[DFT (r2SCAN)] Sc2PbTiO6 [R3, rhombohedral]: unit-cell parameter a = 5.437 Å, lattice parameter c = 14.58 Å, ρ_calc = 5.885 g/cm3, mean distance to the closest neighbouring atom = 2.039 Å, shortest bond length from Ti to its first coordination sphere = 1.941 Å, d_max from Ti to its first coordination shell = 2.049 Å
[DFT (r2SCAN)] Mg2GeO4 [Fd-3m, cubic]: unit-cell parameter a = 8.242 Å, ρ_calc = 4.396 g/cm3, mean distance to the closest neighbouring atom = 1.864 Å, mean bond length at the Ge site for 4-fold coordination = 1.786 Å [lab value: a = 8.255 Å (spinel), density = 4.389 g/cm³ (spinel, single crystal, 298 K)]
[hybrid DFT (HSE06)] ZnIn2S2Se2 [P1, triclinic], 2 GPa: unit-cell parameter a = 5.527 Å, b lattice parameter = 5.575 Å, lattice parameter c = 6.835 Å, ρ_calc = 4.945 g/cm3, mean distance to the closest neighbouring atom = 2.411 Å, shortest bond length from Se to its first coordination sphere = 2.458 Å
[DFT (r2SCAN)] Al2Se2Te [I41md], at 8 GPa: unit-cell parameter a = 6.894 Å, lattice parameter c = 9.962 Å, ρ_calc = 4.763 g/cm3, mean distance to the closest neighbouring atom = 2.384 Å, shortest bond length from Te to its first coordination sphere = 2.534 Å, d_max from Te to its first coordination shell = 2.534 Å
[hybrid DFT (HSE06)] AuGaO2 [R-3m], at 15 GPa: unit-cell parameter a = 2.923 Å, lattice parameter c = 18.14 Å, ρ_calc = 11.09 g/cm3, mean distance to the closest neighbouring atom = 1.975 Å, shortest bond length from O to its first coordination sphere = 1.954 Å, d_max from O to its first coordination shell = 2.038 Å
[hybrid DFT (HSE06)] Ba2SrCaS4 [P2/m, monoclinic], uniaxially strained by +0.75% along [100]: unit-cell parameter a = 7.568 Å, b lattice parameter = 4.331 Å, lattice parameter c = 7.527 Å, ρ_calc = 3.788 g/cm3, mean distance to the closest neighbouring atom = 3.024 Å, shortest bond length from S to its first coordination sphere = 2.970 Å
[DFT (r2SCAN)] scheelite-type BaWO4 [I41/a], -1% biaxial strain in the (001) plane: unit-cell parameter a = 5.588 Å, lattice parameter c = 12.82 Å, ρ_calc = 6.393 g/cm3, mean distance to the closest neighbouring atom = 1.944 Å, shortest bond length from Ba to its first coordination sphere = 2.751 Å, d_max from Ba to its first coordination shell = 2.763 Å [lab value: unstrained BaWO4 (tetragonal, I41/a): a = 5.64, c = 12.7 Å, density = 6.4 g/cm³]
[r²SCAN+D3(BJ)] TeSe7O18 [R3, rhombohedral] (remark: doubtful: two programs disagree under rVV10): unit-cell parameter a = 9.115 Å
[DFT (r2SCAN)] GaAlP2 [Pmm2, orthorhombic]: unit-cell parameter a = 3.863 Å, b lattice parameter = 11.59 Å, lattice parameter c = 5.461 Å, ρ_calc = 3.234 g/cm3, mean distance to the closest neighbouring atom = 2.363 Å
[DFT (r2SCAN)] HgPbF6 [R-3, rhombohedral] (remark: doubtful: two programs disagree under PBEsol): unit-cell parameter a = 5.296 Å, lattice parameter c = 15.80 Å
[DFT (r2SCAN)] rock salt GaP [Fm-3m, cubic]: unit-cell parameter a = 5.118 Å, ρ_calc = 4.988 g/cm3, mean distance to the closest neighbouring atom = 2.559 Å, mean bond length at the P site for 6-fold coordination = 2.559 Å [lab value: GaP (zincblende, F-43m): density = 4.138 g/cm³ (298 K)]
[DFT (r2SCAN)] Mg3ZnO4 [Pmm2, orthorhombic], biaxially strained by +1.5% in the (001) plane: unit-cell parameter a = 3.531 Å, b lattice parameter = 4.283 Å, lattice parameter c = 5.911 Å, ρ_calc = 3.757 g/cm3, mean distance to the closest neighbouring atom = 2.000 Å, shortest bond length from Mg to its first coordination sphere = 1.993 Å
[DFT (r2SCAN)] InSnF5 [Immm, orthorhombic], biaxially strained by +1.5% in the (001) plane: unit-cell parameter a = 4.183 Å, lattice parameter c = 9.056 Å, ρ_calc = 3.700 g/cm3, mean distance to the closest neighbouring atom = 2.058 Å, shortest bond length from F to its first coordination sphere = 1.938 Å, d_max from F to its first coordination shell = 2.091 Å
[DFT (r2SCAN)] InAl3P4 [P-4m2, tetragonal], 1 GPa: unit-cell parameter a = 3.926 Å, lattice parameter c = 11.12 Å, ρ_calc = 3.096 g/cm3, mean distance to the closest neighbouring atom = 2.386 Å, shortest bond length from In to its first coordination sphere = 2.514 Å, d_max from In to its first coordination shell = 2.514 Å
[DFT (r2SCAN)] Ba2ZrSnO6 [Fm-3m, cubic]: unit-cell parameter a = 8.337 Å, ρ_calc = 6.655 g/cm3, mean distance to the closest neighbouring atom = 2.251 Å
[r²SCAN+D3(BJ)] Hf3S2Se3Te [P3m1, trigonal], biaxially strained by -1.6% in the (0001) plane: unit-cell parameter a = 3.680 Å, lattice parameter c = 18.79 Å, ρ_calc = 7.267 g/cm3, mean distance to the closest neighbouring atom = 2.622 Å, shortest bond length from S to its first coordination sphere = 2.538 Å, d_max from S to its first coordination shell = 2.542 Å